Computed values

crystal; symmetry; system; theory; remark; result
gas-phase dissociative electron attachment e⁻ + GaCl2(StBu) → GaCl(StBu)⁻ + Cl; -; -; PBE0-D3(BJ)//ωB97X-D3(BJ); not checked against measurements; thermodynamic threshold (T = 0 K) 1.68 eV
gas-phase dissociative electron attachment e⁻ + Si(OMe)2(OiPr) → Si(OMe)(OiPr) + OCH3⁻; -; -; PBE0-D3(BJ)//ωB97X-D3(BJ); not checked against measurements; thermodynamic threshold (T = 0 K) 1.39 eV
gas-phase reaction e + SnClI2 → SnClI + I⁺ + 2e; -; -; ωB97M-V//ωB97X-D3(BJ); not checked against measurements; thermodynamic threshold (T = 0 K) 11.16 eV
monoclinic IGZO; P2/m, #10; manganese-for-gallium substitution, ordered cation arrangement, net magnetization 3 μB (q = +1), 4 μB (q = 0); r2SCAN + one-dimensional multiphonon theory with HSE06 coupling; "other routes probably dominate; such values missed their lab check badly, and real capture can be far faster"; direct NMP electron capture cross section, 300 K, charge state +1 1.6e-15 cm²
CH3C(CH2)NCCH2 adsorbed on Si-terminated CoSi2(111); -; -; detailed balance with unit sticking on RPBE//rev-vdW-DF2; the same calculation in rev-vdW-DF2 missed its lab check on binding energies; "desorption rate constant at 200 °C, log10(k/s⁻¹) 7.4; desorption rate constant at 300 °C, log10(k/s⁻¹) 9.4; desorption rate constant at 400 °C, log10(k/s⁻¹) 10.8"
amorphous Si3N4 with 4.3 NH2 and 4.3 NH per nm²; -; "reaction N-H* + Ru(PhEt)(Et-chd) → N-Ru(Et-chd)(PhEt·H)* (Ru(PhEt)(Et-chd) = (1-ethyl-1,4-cyclohexadiene)(ethylbenzene)ruthenium) at a full inhibitor layer of acetic acid (bound by AcOH + NH2* → C2H3O2* + NH3; 4.3 per nm²), less one molecule per cell,, 1.16 nm² cell"; r2SCAN+rVV10; "a spectator ligand has slipped on or left its metal; an unconfirmed saddle; one patch of a glass that a learned potential made; the slab has a lower form"; "atoms-in-molecules (AIM) charge of the reacting N atom at the transition state -1.96 e; atoms-in-molecules (AIM) charge of the reacting H atom at the transition state 0.13 e; atoms-in-molecules (AIM) charge of the reacting Ru atom at the transition state 0.68 e; atoms-in-molecules (AIM) charge of the reacting C atom at the transition state -0.08 e"
amorphous InGaZnO_x (In/Ga/Zn molar ratio 10/1/1); -; "Ga atom (bonded to 4 O; 2.90 Å from the defect) at interstitial H (charge +1; as a hydroxyl; nearest metals In at 2.6 Å, In at 2.7 Å, In at 2.7 Å, Ga at 2.9 Å and In at 3.0 Å)"; LAK on r2SCAN geometries; "such values missed their lab check; a learned potential made the glass; the sign means little, as η is near 1"; gallium-71 quadrupolar coupling C_Q -14.7 MHz
monoclinic HfO2; P21/c; Li on Hf's site, net spin 1 μB at charge -2 and 0 μB at charge -3; r2SCAN; "one charge is never the lowest (negative U); the host also self-traps holes; such energies were too low in their lab check"; E_abs for hole photoemission to the valence band from q = -2 (vertical) 1.90 eV
amorphous MoO3 with an OH density of 4.1 nm⁻², as a model of native Mo oxide; -; "tricarbonyl(trimethylenemethane)ruthenium adsorbed on a full inhibitor layer of (dimethylamino)trimethylsilane (bound by SiMe3(NMe2) + H* → SiC3H9* + C2H7N; 2.7 per nm²), in-plane cell area 1.46 nm²"; r2SCAN+rVV10; "not checked against measurements; one patch of a glass that a learned potential made"; molecular ΔE_ads (negative for binding) -0.51 eV
CHF3/Si(100)-(2×1)-Cl (one Cl bonded to each dimer atom); -; undissociated, 0.85 molecules/nm²; r2SCAN+rVV10; -; "adsorbate net charge from Bader analysis -0.02 e; adsorbate-induced shift of the vacuum level 0.42 eV"
tin-doped germanium (Fd-3m) with a substitutional dopant concentration of 8.1×10²⁰ cm⁻³ (1.85 at.%); -; periodic dopants in charge state q = 0, undoped lattice parameters from r2SCAN, w/o SOC, CB edge taken as Ec(L); LAK on r2SCAN geometries; not checked against measurements; number of free carriers per dopant atom in the host bands 0.00
W(110) (clean surface); -; "reaction [S]* + HfCl4 → Cl* + [S]HfCl3* at a full inhibitor layer of butanethiol (bound by BuSH → C4H9* + S* + ½ H2; 2.7 per nm²), in-plane cell area 1.48 nm²"; r2SCAN+rVV10; an unconfirmed saddle; "atoms-in-molecules (AIM) charge of the reacting W atom at the transition state 0.29 e; atoms-in-molecules (AIM) charge of the reacting S atom at the transition state -1.08 e; atoms-in-molecules (AIM) charge of the reacting Hf atom at the transition state 2.34 e; atoms-in-molecules (AIM) charge of the reacting Cl atom at the transition state -0.64 e"
single Ir adatom at a close-packed step of Cu(100); -; -; transition-state theory on r2SCAN+rVV10; "this method missed its lab check on barriers; the adatom is metastable, as it's lower once it enters or rearranges the surface"; "hop-over (roll-over) step-descent rate per path at 25 °C 2.9e-18 s⁻¹; hop-over (roll-over) step-descent rate per path at 100 °C 3.3e-12 s⁻¹; hop-over (roll-over) step-descent rate per path at 250 °C 2.7e-05 s⁻¹; hop-over (roll-over) step-descent rate per path at 400 °C 0.18 s⁻¹"
unsupported (111) nanosheet comprising 5 cationic layers of orthorhombic Pca21-Hf0.5Zr0.5O2; -; polar axis along c, alternating Hf and Zr planes, 4 HF adsorbed per 45 Å² surface cell on each side; r2SCAN+rVV10; not checked against measurements; "interlayer separation Δz between cation planes 1 and 2 (plane 1 at the positive polar surface) 2.963 angstrom; interlayer separation Δz between cation planes 2 and 3 (plane 1 at the positive polar surface) 2.969 angstrom; interlayer separation Δz between cation planes 3 and 4 (plane 1 at the positive polar surface) 2.967 angstrom; interlayer separation Δz between cation planes 4 and 5 (plane 1 at the positive polar surface) 2.954 angstrom"
amorphous InGaZnO_x (In/Ga/Zn molar ratio 4/2/3); -; "O atom (of a hydroxyl; neighbours Zn at 2.02 Å (which has 5 O), Zn at 2.03 Å (4 O), In at 2.45 Å (6 O); H at 0.973 Å; 0.97 Å from the defect) at interstitial H (charge +1; as a hydroxyl; nearest metals Zn at 2.4 Å, In at 2.5 Å, Zn at 2.5 Å, In at 2.6 Å and In at 2.6 Å)"; r2SCAN; "not checked against measurements; a learned potential made the glass; without the cell's charged background, about 0.2 eV higher per unit of positive charge; with the core hole its sign may differ"; "ΔEB(O 1s, initial state) with respect to the pristine-film O average 0.89 eV; initial-state O 1s core-level binding energy shift relative to the same atom in the defect-free structure 1.42 eV"
c-indium oxide; -; calcium-for-indium substitution, charge 0, spin 1/2, on the In site with 6 O at a mean 2.18 Å, about C1 symmetry, nucleus: In with 6 O at 2.12 to 2.24 Å, 2.23 Å from the atom with the most spin; PBEsol on HSE06 geometries; "a lower, rearranged state exists; the isotropic part lacks core polarization"; "A_iso(¹¹⁵In) -69.6 MHz; axial hyperfine parameter b for indium-115 (with A∥ = a + 2b) -2.49 MHz"